According to HSE06, Mg1 Ni2 Zr1 [Fm-3m] has a min. optical phonon freq. at Γ (imag. as negative) of 107.0 cm⁻¹. According to r²SCAN, S1 Se3 Sn2 [C2] has a heat of formation of -0.40 eV/atom.